DFT results

compound; symmetry; functional; result
Bi6ZnBa2; C2/m, no. 12; r²SCAN+rVV10; "unscreened plasma energy of free electrons 4.39 eV; least unscreened plasma energy over polarisations 3.30 eV; lowest plasmon 10.97 eV; plasmonic quality −ε1/ε2 at 633 nm 0.49; sunlight absorbed by an opaque piece 33 %; daylight through a 10 nm film 23 %"
CuSn; Pnma; r²SCAN; "unscreened plasma energy of free electrons 7.02 eV; least unscreened plasma energy over polarisations 5.85 eV; lowest plasmon 13.58 eV; plasmonic quality −ε1/ε2 at 633 nm 0.59; sunlight absorbed by an opaque piece 24 %; daylight through a 10 nm film 14 %"
VTaS; P21/c, no. 14; r²SCAN; "unscreened plasma energy of free electrons 3.00 eV; least unscreened plasma energy over polarisations 2.89 eV; lowest plasmon 22.65 eV; sunlight absorbed by an opaque piece 43 %; daylight through a 10 nm film 17 %; width of hyperbolic range 0.00 eV"
Sn2Pd9Ti; P4/mmm, no. 123; r²SCAN; "unscreened plasma energy of free electrons 2.66 eV; least unscreened plasma energy over polarisations 2.42 eV; plasmonic quality −ε1/ε2 at 633 nm 0.07; sunlight absorbed by an opaque piece 36 %; daylight through a 10 nm film 13 %; width of hyperbolic range 0.00 eV"